Simulation summary

The recoil ejection of Ti from the surface of bare TiN(111), ending in Ti (Ti knocked outward at 0° to the surface normal, no atom higher, 3 Ti-N bonds to the substrate, 0.93 nm² supercell at 0 K) was studied in r2SCAN molecular dynamics (remark: not checked against measurements; r2SCAN probably overstates the slab's magnetism; the free atom's calculated spin isn't the real one's), where its outward kinetic energy of the emitted titanium atom far from the surface, estimated for a recoil of 7.34 eV equals 0.31 eV and its outward kinetic energy of the emitted titanium atom far from the surface, estimated for a recoil of 9.763 eV equals 2.77 eV.